With PBE, we obtain for rhombohedral Y$_{2}$InAlO$_{6}$ (#146) (remark: doubtful: it includes the strain energy of another functional's geometry) an energy of mixing from Y3AlO6 and In3AlO6 in the R3 structure of -16.69 meV/atom.